HSE06-D3(BJ)//r²SCAN+rVV10 predicts that the reaction Ni(CO)4 → Ni(CO)3* + CO (neutral ligand's displacement) on hydroxylated α-Al2O3 substrate, (0001) face, bridging OH site density 15.3 nm⁻² (surface cell area 1.37 nm²) (remark: not checked against measurements) has an Ea from the adsorbed state of 0.96 eV, an apparent activation energy (TS relative to the separated reactants) of 0.42 eV, an energy barrier of the reverse surface reaction, from adsorbed products of 0.32 eV and an effective energy barrier including the desorption step (largest climb from any state to any later state) of 0.96 eV.
rev-vdW-DF2//r²SCAN+rVV10 predicts that the etch step (*O)SiF3 + Cl2(g) → *OCl + SiClF3(g) (Cl2 breaking the last Si-O back bond; once the site has reacted with 1 HF) on amorphous SiO2 with 4.1 F per nm² (at a site where one Si atom starts bonded to F at 1.56, F at 1.56, F at 1.57, O at 1.60 Å, 1.45 nm² cell) (remark: r2SCAN+rVV10 missed its lab check on barriers; a lower path may exist; one patch of a glass that a learned potential made; one site of one small amorphous model; the surface is metastable, as it has a lower form) has an Ea from the adsorbed state of 2.98 eV, an energy of the transition state relative to the isolated reactants of 2.81 eV, a transition-state energy relative to the adsorbed products of 1.76 eV and an overall activation barrier including product desorption (maximum energy increase from any state to a subsequent one) of 2.98 eV.
ωB97M-V//r²SCAN+rVV10 predicts that the reaction Zn(CH3)2(g) → ZnCH3* + CH3* (dissociative adsorption; ZnCH3 goes to the As atom and CH3 to the In atom) at two bonded surface atoms (bare In and bare As) on clean InAs (110) facet (surface cell area 1.57 nm²) (remark: r2SCAN+rVV10 missed its lab check on barriers) has an Ea from the adsorbed state of 0.50 eV, an apparent activation energy (TS relative to the separated reactants) of -0.36 eV, a reverse activation energy of 0.81 eV and an overall energy barrier (largest rise from any state to a later one) of 0.50 eV.
r²SCAN+rVV10 predicts that the etch step (*NH)(*O)Si(OH)2 + H2O(g) + H2O(g) → (*NH)Si(OH)3 + *OH + H2O(g) (H2O breaking the Si-O back bond, with a second H2O as the proton's relay; once the site has reacted with 1 H2O) on non-crystalline Si2N2O with functional groups at areal densities of 1.7 nm⁻² (NH2), 3.4 nm⁻² (OH) and 3.4 nm⁻² (NH) (Si site with initial Si-O bond lengths of 1.62, 1.63 and 1.66 Å and Si-N of 1.71 Å, cleavage of the 1.66 Å bond, 1.18 nm² surface cell) (remark: this method missed its lab check on barriers; a higher saddle may lie on the way; its edge-sharing tetrahedra may be unusually reactive; one patch of a glass that a learned potential made; one site of one small amorphous model; the saddle covers only a later part of the step; the surface is metastable, as it has a lower form) has an Ea (from the adsorbed state) of 2.31 eV and an E(TS) − E(separated reactants) of 0.72 eV.
RPBE//r²SCAN+rVV10 gives the reaction TiCl4 → TiCl3* + Cl* (dissociative adsorption) on uncovered TiN(100) surface (surface cell area 1.16 nm²) (remark: r2SCAN+rVV10 missed its lab check on barriers; a structure isn't fully relaxed) an Ea from the adsorbed state of 1.14 eV, an apparent activation energy (TS relative to the separated reactants) of -0.94 eV and a reverse activation energy of 0.25 eV.
RPBE//r²SCAN+rVV10 gives the reaction TiCl4 → TiCl3* + Cl* (dissociative adsorption) on clean m-HfO2(-111) (1.31 nm² surface cell) (remark: r2SCAN+rVV10 missed its lab check on barriers) an activation energy Ea measured from the adsorbed state of 0.52 eV, a ΔE‡ relative to separated reactants of -0.43 eV and a reverse activation energy of 0.20 eV.
HSE06-D3(BJ)//r²SCAN+rVV10 with a ωB97M-V cluster correction predicts that the reaction Si-H* + Al2Me6 → Si-Al2Me5* + CH4 (ligand exchange on a hydrogen-ended surface) on H:Si(100)-2×1 with both atoms of every dimer singly terminated (1.18 nm² surface cell) (remark: not checked against measurements) has an activation energy Ea measured from the adsorbed state of 1.88 eV, a ΔE‡ relative to separated reactants of 1.28 eV, a reverse energy barrier from the product state before desorption of 2.34 eV and an overall Ea (max. rise from any state to a later state, incl. desorption) of 1.88 eV.
rev-vdW-DF2 on r²SCAN+rVV10 geometries gives the reaction S-S + NH3 → S-NH2 + H-S of one molecule with one S-S bond in GeS2 in non-crystalline form (at one 2.05 Å bond picked for a low transition state and for a low product, with the attacked S bonded to 1 S and 1 Ge, and the leaving S to 1 S and 1 Ge at an angle of 104° to the bond) (remark: barely checked against measurements; a learned potential made the glass; other bonds change too; probably about 0.2 eV too low, to judge by coupled cluster on molecules; includes the molecule's move from another atom, where it may react more easily) a transition-state energy above the molecule's lowest state beside the bond of 1.90 eV.